Simulation summary

formula  theory  remark  result
film of L12 ScRh₃ (111) on rhombohedral Sb₂Te₂Se (0001)  r2SCAN+rVV10  this method failed a lab check: work of separation  interfacial work of separation 1.80 J m⁻²
film of tetragonal CoPt (101) on hexagonal Ni₃N (0001)  r2SCAN+rVV10  -  interfacial work of separation 4.52 J m⁻²; minimum atom–atom distance between film and substrate 2.52 Å; V_CPD -0.14 eV
P-4m2 InGaSb2(112) [zincblende (110)] on I-42d ZnSnSb2(110), fit 2  r2SCAN+rVV10 with dielectric-dependent hybrid r2SCAN band edges  not checked against measurements  valence band offset Ev(InGaSb₂) − Ev(ZnSnSb₂) 0.04 eV; conduction band offset Ec(InGaSb₂) − Ec(ZnSnSb₂) -0.22 eV
film of orthorhombic CaAg (010) on trigonal La₂O₃ (011̄1)  r2SCAN+rVV10  this method failed a lab check: work of separation  interfacial work of separation 0.87 J m⁻²
AgNbO3/PbTiO3 on AgNbO3(001)  a dielectric-dependent hybrid + SOC  -  valence band offset Ev(AgNbO₃) − Ev(PbTiO₃) -0.256 eV; computed bandgap of AgNbO₃ 2.263 eV; computed bandgap of PbTiO₃ 2.460 eV
film of cubic MgSe₂ (100) on tetragonal ZnGeP₂ (110)  r2SCAN+rVV10  -  interfacial work of separation 0.63 J m⁻²; minimum atom–atom distance between film and substrate 2.24 Å; interface dipole potential -0.23 eV
P213 CoSi(100) on Fm-3m LiI(100)  r2SCAN+rVV10 with HSE06 band edges  this method failed a lab check: a barrier's change between two metals on one substrate  n-SBH 2.04 eV; p-SBH 2.93 eV
Al(001) on HfO2(001) (tetragonal zirconia structure)  r2SCAN+rVV10  this method failed its lab check  interfacial work of separation 1.12 J m⁻²; work of adhesion Wad (at most 2γ_metal) 1.12 J m⁻²; Young contact angle θY 94 °
Fm-3m ScSb(100) on P-3m1 Er2O2Se(01-11)  r2SCAN+rVV10  this method failed a lab check: work of separation  interfacial work of separation 0.65 J m⁻²
Zn(0001) on ZrO2(110) (polar orthorhombic hafnia structure)  r2SCAN+rVV10 with HSE06 band edges  -  n-SBH 1.92 eV
film of orthorhombic Ag₃Sn (001) on cubic La (100)  r2SCAN+rVV10  -  interfacial work of separation 2.04 J m⁻²; minimum atom–atom distance between film and substrate 3.03 Å; V_CPD 1.59 eV
film of tetragonal ZrH₂ (101) on rhombohedral GeTe (112̄0)  r2SCAN+rVV10  -  minimum atom–atom distance between film and substrate 2.38 Å; interface dipole potential -0.91 eV